| crystal | space group | functional | pressure dependence ∂νi/∂P of the highest-frequency vibration [cm-1/GPa] | Grüneisen parameter of the highest-frequency mode | lowest mode Grüneisen constant from 50 cm-1 upwards | incompressibility [GPa] |
|---|---|---|---|---|---|---|
| tetragonal ErCu2Ge2 | I4/mmm, No. 139 | r2SCAN | 4.4 | 1.83 | 1.83 | 114 |
| cubic zirconium oxysulfide (ZrOS) | P2_13, No. 198 | r2SCAN | 5.6 | 1.38 | -0.06 | 143 |